rev-vdW-DF2//r2SCAN+rVV10 gives CoCp(CO)2 adsorbed on hydroxylated bixbyite In2O3(111), with 3.4 bridging OH per nm² (undissociated, 0.56 molecules/nm²) (remark: not checked against measurements; a bond of the surface opens) an E_ads (negative for stable adsorption) of -0.67 eV.